Simulation summary

ωB97M-V/SMD//B3LYP-D4 gives the fourth intermediate in the aqueous cleavage of the Ge-N bond of GeF3-NHGe(OH)3 (a cluster model of the oxidised surface of a nitride of Ge) by HF (3 further explicit waters, etchant at 1 mol/L, associative path; at this point: adduct) a Wiberg bond index (WBI) for the Ge-N bond to the departing group of 0.45, an intrinsic atomic orbital (IAO) charge on the Ge center of 1.82 e, an IAO-derived partial atomic charge on the N being displaced of -0.88 e and a Wiberg bond order (WBO) of the new germanium–oxygen bond of 0.58.